First-principles data

DFT-r2SCAN run on Ba3Hf2O7 in I4/mmm finished: negative of the energy of reaction with solid silicon = 0.71 eV per Si atom, first-step mass gain due to Si uptake = 1.9 %
DFT-r2SCAN run on HfZrO4 in P2/c (remark: the crystal is unstable) finished: negative of the energy of reaction with solid silicon = 0.12 eV per Si atom
DFT-r2SCAN run on Hf7O16Sr2 in R-3 finished: negative of the energy of reaction with solid silicon = 0.00 eV per Si atom, first-step mass gain due to Si uptake = 0.0 %